First-principles data

ScNb2Zn6 in P6/mmm by PBEsol -> elastic constant C33 203.1 GPa, elastic constant C44 82.39 GPa, Poisson's ratio (Hill average) 0.237, longitudinal speed of sound in a polycrystal 5.620 km/s, transverse speed of sound in a polycrystal 3.298 km/s, elastic Debye temperature 437.6 K
Mg3InN3 in P4/mmm, tetragonal by HISS -> elastic constant C33 295.7 GPa, elastic constant C44 22.60 GPa, Poisson's ratio (Hill average) 0.356, longitudinal speed of sound in a polycrystal 5.910 km/s, transverse speed of sound in a polycrystal 2.794 km/s, elastic Debye temperature 403.5 K
Zr4AuZn3 in P4/mmm, tetragonal by PBEsol -> elastic constant C33 144.8 GPa, elastic constant C44 65.42 GPa, Poisson's ratio (Hill average) 0.369, longitudinal speed of sound in a polycrystal 4.454 km/s, transverse speed of sound in a polycrystal 2.027 km/s, elastic Debye temperature 258.6 K
Ta5Mo2 in R-3m, rhombohedral by PBEsol -> elastic constant C33 363.1 GPa, elastic constant C44 79.77 GPa, Poisson's ratio (Hill average) 0.352, longitudinal speed of sound in a polycrystal 4.594 km/s, transverse speed of sound in a polycrystal 2.193 km/s, elastic Debye temperature 286.2 K